Computed values

Task: estimate the DFT-PBE result for Si2CGe (R3m, rhombohedral).
Answer: density of states at the Fermi level 0.229 states/eV per atom and avg. Fermi velocity vF 8.199 10⁵ m/s